Computed values

crystal; symmetry; case; functional; cell volume per atom [Å³/atom]
orthorhombic FeCoMnNi; Pmmm; +2% uniaxial strain parallel to [100]; MEAM (force field); 11.6